Simulation summary

## amorphous MoO3 with 4.1 OH per nm² (a model of molybdenum's native oxide) versus amorphous SiO2 with 4.1 OH per nm², initial uptake of (ethylcyclopentadienyl)(pyrrolyl)ruthenium with no inhibitor, precursor at 10 Pa
transition-state theory on r2SCAN+rVV10 (no better than guessing on published processes) results
remark: this method missed its lab check on sticking probabilities; first steps on ideal surfaces, not a film's selectivity; one patch of a glass that a learned potential made; the slab has a lower form; this approach missed its lab check on selectivity; uptake on SiO2 is rough; uptake on oxidised Mo is rough
log₁₀(r(oxidised Mo)/r(SiO2)), T = 250 °C: 5.8
log₁₀(r(oxidised Mo)/r(SiO2)), T = 350 °C: 4.7